{"compound": "hydrogen-passivated Si(100)-2×1 surface with a single H on every dimer atom", "system": "surface Si atom (bonded to 3 Si, and to Si of the adsorbate; level with the adsorbate-free surface's top heavy atom) beside the adsorbed product of the step Si-H* + SiCl4 → Si-SiCl3* + HCl, adsorption density 0.85 nm⁻²", "method": "r2SCAN+rVV10", "remark": "the product may have lower forms", "Si-Si bond length (min) [Å]": 2.36, "longest Si–Si bond length [Å]": 2.41, "length of the Si–Si bond to the adsorbate [Å]": 2.32}